Simulation summary

Q: What does r2SCAN+rVV10 give for Y3Te2Se2 in C2/m?
A: The density ρ is 5.50 g/cc, the energy above the lowest-energy combination of other phases is 6 meV atom⁻¹, the E_coh per atom is 5.27 eV atom⁻¹ and the DOS at the Fermi level is 0.28 per eV per atom.

Q: What does DFT (r2SCAN) give for Be2SnSiP4 in I-4?
A: The r2SCAN phonon thermal conductivity in the a direction at 300 K from Boltzmann transport theory is 46.13 W m-1 K-1, the component of the lattice thermal conductivity tensor along b at 300 K (DFT-r2SCAN, BTE) is 46.13 W m-1 K-1, the lattice contribution to the c-axis thermal conductivity at 300 K from Boltzmann transport theory at the r2SCAN level is 36.77 W m-1 K-1, the phonon mean free path at 50% cumulative lattice thermal conductivity at 300 K (BTE, r2SCAN) is 513.4 nm, the isotopically pure average lattice thermal conductivity at 300 K (r2SCAN, BTE) is 47.37 W m-1 K-1 and the 4-phonon to total scattering rate ratio for heat-carrying modes (phonon BTE, r2SCAN, 300 K) is 4.9 %.